Computed values

Task: estimate the r²SCAN result for Ta substituting for Ir at the Σ5 (310)[001] symmetric tilt grain boundary in IrAl with the CsCl structure (Ir substitutional site, 1.3 Å off the boundary plane, 1 solute/0.85 nm²) (remark: not checked against measurements).
Answer: solute binding energy relative to a substitutional site in bulk IrAl, negative if bound -1.34 eV